We ran DFT (PBE) on hexagonal Sn6Mn6Y (P6/mmm) and found that its E_form is -0.13 eV atom⁻¹.
When alpha-NaFeO2-type HfSrN2 is calculated with DFT (LDA), the lowest optical phonon frequency at Γ (imaginary shown as negative) is 104.6 cm^-1.
When orthorhombic NbTaLu2O8 (Immm) (-1.2% uniaxial strain along [001]) is calculated with DFT (PBEsol), the mean atomic volume is 12.6 Å³ per atom.
We ran DFT (PBEsol) on orthorhombic AlBN2 (Pmc2_1) (+1% uniaxial strain along [100]) (remark: doubtful) and found that its m_h* (harmonic average over directions) is 0.934 m_e.
When hexagonal TaScGeO (P-6m2) is calculated with DFT (PBEsol), the E_form is -1.18 eV atom⁻¹.
When orthorhombic Hg2Pb2SeSTe2 (Pmm2) is calculated with DFT (PBEsol), the mean atomic volume is 35.5 Å³ per atom.
When Ba3Ti2SnO9 (Cmmm) (-3% biaxial strain in the (001) plane) is calculated with DFT (PBE), the lattice constant a is 5.588 Å, the b-axis length is 16.76 Å, the unit cell dimension c is 4.184 Å, the crystallographic density D_x is 6.529 g/cm³, the avg. NN distance r_NN is 2.137 Å and the shortest Ti–neighbor distance in the first coordination shell is 1.930 Å.
We ran DFT (PBEsol) on CuSn4As3 (P-6m2) and found that its crystallographic density D_x is 6.983 g/cm³, its avg. NN distance r_NN is 2.696 Å, its lattice constant a is 4.961 Å, its unit cell dimension c is 8.514 Å and its average distance from the Sn site to the atoms in its nearest-neighbour shell is 3.073 Å.
We ran DFT (PBE) on tetragonal SnFeBa2O6 (P4/mmm) (remark: doubtful) and found that its N(E) within ~0.2 eV of E_F is 0.098 states/eV per atom and its spin polarisation of the electronic states near the Fermi level is 27.58 %.
We ran DFT (LDA) on cubic perovskite KPbBr3 (Pm-3m) and found that its mean atomic volume is 38.3 Å³ per atom.
We ran r2SCAN0 on hexagonal CdS (P6_3mc) (on the lattice of CdSe) and found that its calculated minimum direct band gap is 2.685 eV. When unstrained CdS (wurtzite, P63mc) is measured, the band gap is 2.42 eV (at Γ).
When LiMo3O4 (Cmmm) (at 20 GPa) is calculated with DFT (PBE), the mean atomic volume is 9.0 Å³ per atom.